DFT results

compound  symmetry  functional  remark  compression modulus [GPa]
NbNi₂Si₂  I4/mmm  PET-OMAD-S (machine-learned potential)  -  190
InAl₂PAs₂  I-4m2  LDA  -  75
Co2AgGa2  P-3m1  HSE06  doubtful  89
PtSeO4  I-4  PBEsol  -  51
AuNi₂  I4/mmm  PBEsol  -  200
SrCuSeF  P4/nmm  r2SCAN  -  68
Cd₃ZnIn₂  P4/mmm  PET-OMat-S (machine-learned potential)  doubtful: it relaxed to a cell whose proportions differ from the given one's by over 8%  36
ZrAgZn₂  F-43m  PBEsol  -  119
MnSi2  P6422  PBEsol  -  207
Mg₂BiAsP₂  P1  PBEsol  -  30
Ti2RuNiAl2  P-6m2  SevenNet-l3i5 (machine-learned potential)  -  160
SnSi₂  I-4m2  PET-OMAD-S (machine-learned potential)  -  66
Ti5Ta  Cmmm  EAM (force field)  -  123
SrPd2Ga  R-3m  MACE-MPA-0 (machine-learned potential)  -  50
Hf₂SnSiO₈  Cmm2  PET-OMat-S (machine-learned potential)  -  210
Sc2PdCu  P4/mmm  optB88-vdW  -  103
MgLaSn  P6₃/mmc  SevenNet-0 (machine-learned potential)  -  46
Mg₂CuAlSe₄  I-42m  AM05  -  56
BaYAgTe3  Cmcm  PBEsol  -  40
SrBe₂PAs  I4mm  PBEsol  -  71
KRbAuBr₃I  Pm  HSE06  -  10
Al₆TeSe₅  C2/m  SevenNet-l3i5 (machine-learned potential)  -  61
RhAlBr6  C2  SevenNet-0+D3(BJ) (machine-learned potential)  -  15
CsZnAs  P-6m2  PBEsol  -  33
CdAl3N  Pm-3m  MACE-MPA-0 (machine-learned potential)  doubtful: the cell is unstable against strain in DFT  173
Au₂GeSb  R3m  MACE-MPA-0 (machine-learned potential)  -  71
Ga₅PN₂Sb₂  R3m  PET-OMAD-S (machine-learned potential)  -  72
Cu₂CrScO₄  C2/m  PET-OMat-S (machine-learned potential)  -  144
Cd₃HgS₂Te₂  R3m  Stillinger-Weber (force field)  -  48
NbAsP  P4/nmm  PET-OMat-S (machine-learned potential)  -  146
stannite BeCu₂SnS₄  -  PBEsol  -  84
VTa₂Nb₂  C2/m  PBEsol  -  193